Computed values

formula  symmetry  theory  work function [eV]
tetragonal Ag$_{2}$ZnSn(102) surface  P4/mmm  r2SCAN+rVV10  4.39
orthorhombic Fe$_{2}$Ni(203) surface  Pnma  r²SCAN  4.52
orthorhombic PdTe$_{4}$(010) surface  Pmna  r2SCAN+rVV10  5.04
cubic Co$_{2}$Rh(110) surface  Fd$\bar{3}$m  r²SCAN  4.44